At the r2SCAN+rVV10 level, monoclinic ScAl4Bi4 (P2/m) shows a ΔEf of -0.17 eV/atom.
At the r2SCAN+U level, tetragonal Mo3O4 (I41/amd) shows a ΔEf of -1.62 eV/atom.
According to r2SCAN, cubic Mg2CrO4 (Fd-3m) has a ΔEf of -2.59 eV/atom.
According to r2SCAN+U, triclinic Li2Mn(CO3)2(O2) (P-1) has a ΔEf of -1.64 eV/atom.
According to r2SCAN, trigonal BiRu2O6 (P-31m) has a ΔEf of -1.17 eV/atom.
According to r2SCAN, monoclinic Sc9Ti16N30 (C2/m) has a ΔEf of -1.81 eV/atom.
At the r2SCAN level, hexagonal Ni2GaAlS5 (P63mc) shows a ΔEf of -0.80 eV/atom.
At the r2SCAN+rVV10 level, monoclinic ScIrS3 (C2/m) shows a ΔEf of -1.31 eV/atom.
At the r2SCAN+rVV10 level, monoclinic GeSiN2S (C2) shows a ΔEf of -0.74 eV/atom.
According to r2SCAN+rVV10, orthorhombic GeMo2O7 (Cmmm) has a ΔEf of -1.80 eV/atom.
At the r2SCAN level, CaGeO3 perovskite (Pnma) shows a ΔEf of -2.47 eV/atom. Experiment gives CaGeO3 (triclinic, P-1) a formation enthalpy of -1285.3 kJ/mol (298 K).
According to r2SCAN+U, tetragonal Li2FeF4 (I4/mmm) has a ΔEf of -2.66 eV/atom.
At the r2SCAN+rVV10 level, NiAs-type CoS shows a ΔEf of -0.40 eV/atom. In the lab, CoS (P63/mmc) shows a formation enthalpy of -80.8 kJ/mol (298 K).
At the r2SCAN+rVV10 level, orthorhombic MgTaNb2S6 (C2221) (nonmagnetic calculation) shows a ΔEf of -1.41 eV/atom.
According to r2SCAN, tetragonal VWSn2 (I4mm) has a ΔEf of 0.14 eV/atom.
According to r2SCAN, cubic Sr2GeTcO6 (Fm-3m) has a ΔEf of -2.41 eV/atom.